crystal  space group  functional  unscreened plasma energy of free electrons [eV]  least unscreened plasma energy over polarisations [eV]  lowest plasmon [eV]  plasmonic quality −ε1/ε2 at 633 nm  sunlight absorbed by an opaque piece [%]  daylight through a 10 nm film [%]
Ca3Al5  Cmcm  r²SCAN  2.77  1.81  12.42  0.01  41  19
CaPd8Pt4  I4/mmm  r²SCAN  3.99  3.47  7.87  0.66  29  24